Computed values

Ti2PdNiSi4 (No. 6), tungsten-on-titanium substitution (7-fold site), 1 in 8 | PBEsol | ΔE_sub 2.1 eV
Sb2Te2Se3 (C2/m) | SCAN+rVV10 | direction-averaged hole mass mh (harmonic mean) 0.497 m₀
Ba2SrB2O6 (R-3m) | r2SCAN | calculated widest gap in the density of states around EF 4.139 eV | calculated energy gap between occupied and unoccupied states 4.139 eV
MgHg3Te4 (Pmn21) | HSE06 | calculated widest gap in the density of states around EF 0.849 eV | calculated energy gap between occupied and unoccupied states 0.849 eV
V7W6 (No. 166) | PBEsol | lowest Γ-point phonon frequency excluding acoustic modes (imaginary reported as negative) 77.63 cm^-1
Ti3VO6 (No. 6), neutral titanium-site vacancy (site 2 of 3), 30-atom cell | r2SCAN | DOS within ~0.4 eV of EF 0.287 states/eV per atom | spin polarization around the Fermi energy -16.91 % | net spin magnetic moment per cell 4.99 Bohr magnetons | highest spin moment of any atom 1.972 Bohr magnetons
K4TlInCl6 (No. 12) | N12-SX | calculated energy gap 4.4 eV
Ni3Sb (No. 139), (100) surface, 5.5 Å film | HSE06 (remark: doubtful: it includes the strain energy of another functional's geometry) | γ_surf 1.8 J/m^2
Ga2AlAsSb2 (No. 21) | SCAN (remark: doubtful: it includes the strain energy of another functional's geometry) | formation energy from the elements -0.2 eV/atom
Sn6GeSi5 (Pm), Sb substituting for Sn (site 3 of 6), 1 in 12 | PBEsol | DOS within ~0.4 eV of EF 0.217 states/eV per atom
Hf2TaSi2 (No. 127), (100) surface, 6.8 Å film | rMS-RPBEl | vacuum work function 3.7 eV
LaAl3Ge2 (No. 194), neutral aluminum antisite on the lanthanum site, 48-atom cell, from the pure elements | PET-OMat-S (machine-learned potential) | ΔEf 3.8 eV
ZrCoGe (No. 62), (010) surface, 5.8 Å film | WC | DOS within ~0.2 eV of EF 0.770 states/eV per atom
Ca4PbTe5 (No. 139), (110) surface, 9.5 Å film | r²SCAN+rVV10 | electron affinity 3.1 eV
TiTaC2 (P2/m), V substituting for Ti (site 2 of 2), 1 in 6 | SOGGA | DOS within ~0.4 eV of EF 0.335 states/eV per atom
CrRh4 (No. 87) | PBEsol | speed of sound (shear waves, polycrystal) 3.699 km s⁻¹ | θD from elastic constants 517.4 K